SiTa₂ [I4/mcm, tetragonal], Ni_Si, 1 in 8 | DFT (PBEsol) | substitution energy 0.40 eV
WMoS3Te [P3m1], P substituting for S (site 5 of 6), 1 in 18 | PET-MAD-S 1.6+D3(BJ) (machine-learned potential) | substitution energy 1.46 eV
w-BN [P6₃mc, hexagonal], Ti_B, 1 in 24 | MACE-MPA-0 (machine-learned potential) | substitution energy 6.08 eV
Ba2CuHgS4 [P4/mmm], Bi substituting for Hg, 1 in 4 | PBE+D3(BJ) (remark: doubtful: it includes the strain energy of another functional's geometry) | substitution energy 0.74 eV
BiNaO₆Ti₂ [R3, rhombohedral], In_Ti (3-fold site), 1 in 8 | DFT (PBEsol) | substitution energy 6.59 eV
Zr3O [R-3c], N substituting for O, 1 in 8 | DFT (PBEsol) (remark: doubtful: it includes the strain energy of another functional's geometry) | substitution energy 1.61 eV
Ca₂Cu₃O₆Sr [P2/m, monoclinic], N_O (site 1 of 2), 1 in 12 | DFT (r2SCAN) | substitution energy 4.63 eV
InGaAl2O6 [R3], Sn substituting for Ga, 1 in 4 | PET-OMat-S (machine-learned potential) | substitution energy 1.89 eV
alpha-PbO2-type GeO2 [Pbcn], N substituting for O, 1 in 16 | DFT (PBEsol) | substitution energy 4.19 eV
AlN₆Sc₅ [P2/m, monoclinic], O_N (site 3 of 4), 1 in 12 | DFT (LDA) | substitution energy -3.05 eV
HfSeS [P-3m1], Br substituting for Se (site 1 of 2), 1 in 16 | PBE+D3(BJ) | substitution energy -0.33 eV
CuPt-ordered GaP₀.₅As₀.₅, Ge_Ga (next to 3 As and 1 P), 1 in 14 | DFT (LDA) (remark: doubtful: it includes the strain energy of another functional's geometry) | substitution energy 1.51 eV
AsNb [I4₁md, tetragonal], Zr_Nb, 1 in 18 | PET-OMat-S (machine-learned potential) | substitution energy -0.78 eV
ordered In₀.₂₅Al₀.₇₅As₀.₂₅P₀.₂₅Sb₀.₅ [Pmm2, orthorhombic], Te_As, 1 in 4 | PBE+D3 (remark: doubtful: it includes the strain energy of another functional's geometry) | substitution energy 0.79 eV
Cu₃Mg₂Zn [R3̄m, rhombohedral], Cd_Zn, 1 in 4 | DFT (PBE) (remark: doubtful) | substitution energy 0.61 eV
Si5C [P3m1], P substituting for C, 1 in 4 | DFT (PBEsol) (remark: doubtful: it includes the strain energy of another functional's geometry) | substitution energy -2.15 eV